DFT results

When Cs2 S3 Si1 (C2/m) is calculated with r2SCAN meta-GGA, the static relative permittivity is 7.2.

We ran DFT-LDA on Al1 Fe1 Mn1 Mo1 (P4mm) ((100) in-plane biaxial strain of +2.4%) and found that its average volume per atom is 12.3 Å³/atom.

When Al1 B1 N2 (Pmc2₁) (under 4 GPa) is calculated with WC, the average volume per atom is 8.0 Å³/atom.

We ran GGA-PBEsol on sodium cadmium phosphate (NaCdPO₄) (I4̄) ((100) in-plane biaxial strain of +3%) and found that its calculated minimum vertical band gap is 3.519 eV.

We ran HSE06 hybrid DFT on ZrTiZn (I4mm) and found that its Debye temperature from elastic constants is 396.9 K.

When Cu2AlBSe4 (I-4) (+3% uniaxial strain along [001]) is calculated with HSEsol, the lowest Γ-point phonon frequency excluding acoustic modes (imaginary reported as negative) is 72.18 cm⁻¹.

We ran r2SCAN meta-GGA on AgAuSe2 (C2/m) (on the lattice of AgAuS2) and found that its mean distance to the closest neighbouring atom is 2.495 angstrom and its average Se-site bond length (3 nearest neighbors) is 2.501 angstrom.

When zinc metatitanate (ZnTiO₃) (P1̄) ((001) in-plane biaxial strain of +1%) is calculated with r2SCAN meta-GGA, the E_strain is 1.122 meV per atom and the half-trace of the in-plane stress tensor (compression negative) is 1.264 GPa.

We ran WC on Ca1 Y1 Zn1 (I4mm) and found that its near-Fermi-level density of states (DOS, window half-width ≈ 0.2 eV) is 1.114 states/eV per atom and its average Fermi velocity is 2.178 10⁵ m/s.

We ran rev-vdW-DF2 on Ga2 Rh3 Sr1 (P6/mmm) and found that its bulk elastic modulus is 129 GPa.

When Al2 Au1 Pt2 Ru1 (P4̄m2) is calculated with optB86b-vdW, the calculated E_gap is 0.00 eV.

When Co1 Mn1 Pt1 (Imm2) is calculated with PET-OMat-S (machine-learned potential), the bulk elastic modulus is 306 GPa.

We ran HSE12s on In1 La1 Y2 (P4/mmm) and found that its lowest Γ-point phonon frequency excluding acoustic modes (imaginary reported as negative) is 79.22 cm⁻¹.

We ran r2SCAN meta-GGA on As1 Ge5 Ti3 (C2) and found that its heat of formation is -0.43 eV per atom.

When potassium lithium sulfate (KLiSO₄) (F4̄3m) is calculated with GGA-PBEsol, the bulk elastic modulus is 42 GPa.

When Ge1 Si4 Sn1 (Imm2) (under 1 GPa) is calculated with PET-OMat-S (machine-learned potential), the average volume per atom is 22.9 Å³/atom.

When In4P3Sb (R3m) is calculated with HSE06 hybrid DFT, the average volume per atom is 27.9 Å³/atom.

When LaAgOS (Cmme) (on the lattice of LaAuOS) is calculated with HISS+SOC, the calculated E_gap is 2.84 eV.

We ran DFT-LDA on MgCuSn (F-43m) and found that its calculated E_gap is 0.00 eV.

We ran GGA-PBEsol on Ca2BN2H (R-3m) and found that its bulk elastic modulus is 50 GPa.

We ran HSE06 hybrid DFT on In3Ga2P4Sb (R3m) (+1.6% biaxial strain in the (0001) plane) and found that its E_strain is 5.408 meV per atom and its half-trace of the in-plane stress tensor (compression negative) is 2.089 GPa.

When Br1 Cl5 Cs2 Ge1 (I4mm) (under uniaxial strain of +1.6% in the [110] direction, other dimensions fixed) is calculated with r2SCAN meta-GGA (remark: without LO-TO splitting), the ω_max(Γ) is 297 cm⁻¹.

When Li2MgBr2Cl2 (Cmmm) is calculated with PET-OMat-S (machine-learned potential), the bulk elastic modulus is 23 GPa.

We ran DFT-LDA on Al1 As3 Ga4 N2 (C2) and found that its hole effective mass (harmonic mean over directions) is 0.864 mₑ and its ΔH_mix relative to Ga₄AlN₅ (I4̄) and Ga₄AlAs₅ (I4̄) is 158.3 meV per atom.